Computed values

oxygen vacancy with 2 incorporated hydrogen atoms near the interface of amorphous HfO2 on amorphous In2O3, 6.5 angstroms inside the In2O3 (amorphous) from interface 1 | HISS (remark: one site in one model; shallow levels aren't counted; the passivant doesn't stay bonded at the defect; a nearby site is lower; a lower state of another sort isn't counted; includes a wider rearrangement of the stack) | stable charge across the gap of amorphous In2O3 4 e